Computed values

crystal	case	method	remark	quadrupole coupling C_Q of ⁷¹Ga [MHz]
amorphous In-Ga oxide (In:Ga = 1:5)	Ga atom (bonded to 4 O; 3.56 Å from the defect) at interstitial H (charge +1; as a hydroxyl; nearest metals Ga at 2.4 Å, Ga at 2.5 Å, Ga at 2.6 Å, Ga at 2.8 Å and Ga at 3.1 Å)	HSE06 on r2SCAN geometries	such values missed their lab check; a learned potential made the glass; includes a lasting rearrangement of the glass	15.7
amorphous InGaO_x (In/Ga = 1/2)	Ga atom (bonded to 4 O; 3.72 Å from the defect) at an O vacancy holding one H (charge +1; as H on metal; the missing O was bonded to 2 In and 1 Ga; nearest metals Ga at 1.7 Å, In at 2.1 Å, In at 2.3 Å, Ga at 3.4 Å and Ga at 3.5 Å)	LAK on r2SCAN geometries	such values missed their lab check; a learned potential made the glass	21.8